We ran GGA-PBEsol on ZrSiC₂ (P3m1) (biaxially strained by +0.8% in the (0001) plane) and found that its cell volume per atom is 13 Å³ per atom.
When GaPt₇ (Fm3̄m) is calculated with MACE-MPA-0 (machine-learned potential), the lowest zone-centre optic mode frequency (negative when imaginary) is 33.09 1/cm.
We ran r2SCAN meta-GGA on Nb₂CN (R3̄m) and found that its density of states N(E) averaged over approximately EF ± 0.2 eV is 0.288 states/eV per atom and its mean Fermi speed is 7.739 10⁵ m/s.
When InYAl₂N₄ (P4̄2m) is calculated with GGA-PBE, the directional harmonic mean hole mass ⟨1/mh*⟩⁻¹ is 1.383 m_0.
When CsHgMoS₄ (F4̄3m) is calculated with PET-OMat-S (machine-learned potential) (remark: without LO-TO splitting), the top zone-centre optical mode is 442 1/cm.
We ran MACE-MPA-0 (machine-learned potential) on GaB3As3Sb (Pmm2) and found that its arithmetic mean of the Voigt and Reuss shear moduli is 47.01 GPa, its Young's modulus (Voigt–Reuss–Hill average) is 121.9 GPa, its Hill-averaged Poisson ratio is 0.297, its empirically estimated Vickers hardness is 7.099 GPa, its longitudinal acoustic velocity (polycrystalline average) is 5.472 km s⁻¹ and its speed of sound (shear waves, polycrystal) is 2.942 km s⁻¹.
We ran CHGNet 0.3.0 (machine-learned potential) on In₄NAs₃ (Pmm2) (biaxially strained by +1% in the (010) plane) and found that its strain energy is 0.663 meV/atom and its mean biaxial stress (tension positive) is 0.395 GPa.
When h-boron nitride (P6₃/mmc) is calculated with GW (G₀W₀@PBE), the calculated Eg is 5.1 eV. Measurements on BN (P63/mmc) find a band gap of 6.4 eV (hexagonal, approximate).